Calculated properties

| crystal | system | method | remark | result |
|---|---|---|---|---|
| the reaction Mo(C6H6)2(g) + Si2H6(g) → MoSi2(s) + 2 C6H6(g) + 3 H2(g) | - | rev-vdW-DF2 | this method missed its lab check, putting depositions too far uphill | reaction energy (electronic) -3.40 eV; Δ<sub>r</sub>G at 200 °C, p<sub>i</sub> = 1 bar for every gas -5.11 eV; Δ<sub>r</sub>G at 300 °C, p<sub>i</sub> = 1 bar for every gas -5.44 eV; Δ<sub>r</sub>G at 400 °C, p<sub>i</sub> = 1 bar for every gas -5.78 eV |
| interfacial Br in the Cu(111)/N-TiN(111) coincidence interface (N-terminated TiN) | area per solute 0.66 nm², supercell with 4:3 surface cells, rotation angle 30°, in-plane strains in TiN of -2.4% and -2.4% | PBEsol | not checked against measurements; an idealized interface, with no sites tried inside the TiN | ΔE<sub>seg</sub> for the most stable segregation site, bulk Cu substitutional reference (negative = attractive) 0.05 eV |